Computed values

HSE06 run on mercury tantalum niobium oxide (HgTaNbO6) (Pc) finished: calculated band gap = 4.5 eV
r2SCAN+rVV10 run on thorium carbide (ThC9) (P-3m1) finished: calculated band gap = 0.0 eV
PBE run on cesium lead iodide (Cs3PbI5) (I4/mcm), no spin finished: calculated band gap = 2.8 eV
r2SCAN run on barium lutetium fluoride (BaLuF5) (P4/mmm) finished: calculated band gap = 7.3 eV
PBE run on ruthenium phosphide (RuP3) (Im-3) finished: calculated band gap = 0.0 eV
r2SCAN run on RbCd4Tl intermetallic (Cmcm) finished: calculated band gap = 0.0 eV
HSE06 run on strontium zinc arsenide (SrZn2As2) (P-3m1) finished: calculated band gap = 1.2 eV
HSE06 run on cesium strontium fluoride (Cs3SrF5) (Amm2) finished: calculated band gap = 7.1 eV
HSE06 run on thallium silver sulfide (TlAgS2) (I-42d) finished: calculated band gap = 0.5 eV [experiment: TlAgS2 (phase not stated): band gap = 1.1 eV]
r2SCAN+rVV10 run on V2OCl2 (P-3m1) finished: calculated band gap = 2.3 eV
HSE06 run on rubidium aluminum fluoride (RbAl2F6) (R-3m) finished: calculated band gap = 4.8 eV
HSE06 run on cesium silver oxide (CsAgO) (I4/mmm) finished: calculated band gap = 2.7 eV
HSE06 run on K4MgTe3O12 (R-3m) finished: calculated band gap = 3.6 eV
r2SCAN run on EuHg3 intermetallic (P63/mmc) finished: calculated band gap = 0.0 eV
r2SCAN run on SrAuSn intermetallic (P63/mmc) finished: calculated band gap = 0.0 eV
r2SCAN run on LaVO2N (C2) finished: calculated band gap = 0.3 eV
r2SCAN run on copper germanide (Fm-3m) finished: calculated band gap = 0.0 eV
HSE06 run on Sr2MnTaO6 (I4/m) finished: calculated band gap = 2.5 eV
HSE06 run on YSbAs (P-1) finished: calculated band gap = 0.0 eV
HSE06 run on calcium thorium iodide (Ca2ThI6) (P3m1) finished: calculated band gap = 0.8 eV
HSE06 with spin-orbit coupling run on KBa4Bi3O (I4/mcm) finished: calculated band gap = 1.1 eV
r2SCAN+U+rVV10 run on FeIrCl6 (P-31m) finished: calculated band gap = 1.2 eV
r2SCAN+D4 run on IrPTe (Pmn21) finished: calculated band gap = 0.5 eV
HSE06 run on RbBa4Sb3O (I4/mcm) finished: calculated band gap = 1.6 eV